First-principles data

r2SCAN predicts that LaTcO2N (space group Pmc21) has a net magnetic moment of 0.00 μB per atom.
PBE predicts that Cs₂AuSn (space group #121) has a net magnetic moment of 0.00 μB per atom.
r2SCAN predicts that LiBeF3 (space group Pnma) has a net magnetic moment of 0.00 μB per atom.
r2SCAN gives W₂FeSi₂ (space group #71) (remark: the magnetic order is undecided) a net magnetic moment of 0.11 μB per atom.
PBE predicts that Pb₂YF₇ (space group #71) has a net magnetic moment of 0.00 μB per atom.
r2SCAN gives Li₅CuO₄ (space group #2) a net magnetic moment of 0.00 μB per atom.
r2SCAN gives SrMnTeO₆ (space group #149) a net magnetic moment of 0.00 μB per atom.
r2SCAN gives In₄PbBi₅ (space group #160) a net magnetic moment of 0.00 μB per atom.